{"compound": "monoclinic HfZrFe", "space_group": "C2/m", "method": "r2SCAN", "magnetization M [Bohr magnetons per atom]": 0.00}
{"compound": "monoclinic Ba2CoTiO6", "space_group": "C2/m", "method": "r2SCAN+U", "magnetization M [Bohr magnetons per atom]": 0.00}
{"compound": "monoclinic RbCeTiS4", "space_group": "P21/m", "method": "r2SCAN+rVV10", "magnetization M [Bohr magnetons per atom]": 0.14}
{"compound": "monoclinic GdBiO3", "space_group": "Cm", "method": "r2SCAN", "magnetization M [Bohr magnetons per atom]": 0.00}
{"compound": "monoclinic BaCuCrTe3", "space_group": "P21/m", "method": "r2SCAN+rVV10", "magnetization M [Bohr magnetons per atom]": 0.00}
{"compound": "TiCrRh6", "space_group": "P4/mmm", "method": "r2SCAN", "magnetization M [Bohr magnetons per atom]": 0.00}
{"compound": "tetragonal LiCuMgF6", "space_group": "P42nm", "method": "r2SCAN", "magnetization M [Bohr magnetons per atom]": 0.00}
{"compound": "tetragonal La8PdGe5", "space_group": "I-4", "method": "r2SCAN", "magnetization M [Bohr magnetons per atom]": 0.00}
{"compound": "triclinic Li4Fe3V3W2O16", "space_group": "P1", "method": "r2SCAN+U", "magnetization M [Bohr magnetons per atom]": 0.04}
{"compound": "hexagonal CaFe6Ge6", "space_group": "P6/mmm", "method": "r2SCAN", "magnetization M [Bohr magnetons per atom]": 0.00}
{"compound": "orthorhombic NbCrB", "space_group": "Pnma", "method": "r2SCAN", "magnetization M [Bohr magnetons per atom]": 0.00}
{"compound": "monoclinic Bi7Ru3O18", "space_group": "Cm", "method": "r2SCAN", "magnetization M [Bohr magnetons per atom]": 0.00}
{"compound": "monoclinic RbAs2Cl8", "space_group": "C2/m", "method": "r2SCAN+rVV10", "magnetization M [Bohr magnetons per atom]": 0.00}
{"compound": "cubic K4FeNp3O12", "space_group": "Im-3m", "method": "r2SCAN", "magnetization M [Bohr magnetons per atom]": 0.00}
{"compound": "monoclinic FrCuCrTe3", "space_group": "P21/m", "method": "r2SCAN+rVV10", "magnetization M [Bohr magnetons per atom]": 0.44}
{"compound": "orthorhombic FrZnAmTe3", "space_group": "Cmcm", "method": "r2SCAN+rVV10", "magnetization M [Bohr magnetons per atom]": 0.00}
{"compound": "triclinic W7Mo4Cr", "space_group": "P1", "method": "r2SCAN", "magnetization M [Bohr magnetons per atom]": 0.00}
{"compound": "NiRh4Cu", "space_group": "P4/mmm", "method": "r2SCAN", "magnetization M [Bohr magnetons per atom]": 0.46}
{"compound": "tetragonal Sc5ZrCu4", "space_group": "P4/mmm", "method": "r2SCAN", "magnetization M [Bohr magnetons per atom]": 0.00}
{"compound": "orthorhombic TiCo6Al5", "space_group": "Cmmm", "method": "r2SCAN", "magnetization M [Bohr magnetons per atom]": 0.00}
{"compound": "Cs2PaI5F", "space_group": "I4mm", "method": "r2SCAN+rVV10", "magnetization M [Bohr magnetons per atom]": 0.00}
{"compound": "Ca2TaVO6", "space_group": "P21/c", "method": "r2SCAN+U", "magnetization M [Bohr magnetons per atom]": 0.00}
{"compound": "monoclinic V2Fe3Co4", "space_group": "C2/m", "method": "r2SCAN", "magnetization M [Bohr magnetons per atom]": 1.35}
{"compound": "monoclinic NaFeZr2F11", "space_group": "C2/m", "method": "r2SCAN+U", "magnetization M [Bohr magnetons per atom]": 0.00}
{"compound": "monoclinic Rb2PuF7", "space_group": "C2/c", "method": "r2SCAN+U", "magnetization M [Bohr magnetons per atom]": 0.30}
{"compound": "Sc2Zr", "space_group": "R32", "method": "r2SCAN", "magnetization M [Bohr magnetons per atom]": 0.14}
{"compound": "monoclinic Tl2ScPuS4", "space_group": "P2/m", "method": "r2SCAN+rVV10", "magnetization M [Bohr magnetons per atom]": 0.00}
{"compound": "tetragonal K4Tc2OCl10", "space_group": "I4/mmm", "method": "r2SCAN+rVV10", "magnetization M [Bohr magnetons per atom]": 0.00}
{"compound": "monoclinic La3Y2Pd2", "space_group": "C2/m", "method": "r2SCAN", "magnetization M [Bohr magnetons per atom]": 0.07}
{"compound": "hexagonal NiCu3", "space_group": "P-6m2", "method": "r2SCAN", "magnetization M [Bohr magnetons per atom]": 0.00}
{"compound": "ScMnNi", "space_group": "Imma", "method": "r2SCAN", "magnetization M [Bohr magnetons per atom]": 1.00}
{"compound": "orthorhombic TiPtIn2", "space_group": "Cmcm", "method": "r2SCAN", "magnetization M [Bohr magnetons per atom]": 0.00}